Simulation summary

Compound	Symmetry	Case	Theory	Remark	Result
Li3LaAg4	Im-3m	-	PW91	-	formation energy from the elements -0.1 eV/atom
Mg2PtSi (10-10)	#194	d_slab = 3.7 Å	PBE	doubtful: it includes the strain energy of another functional's geometry	specific surface energy 1.2 J/m²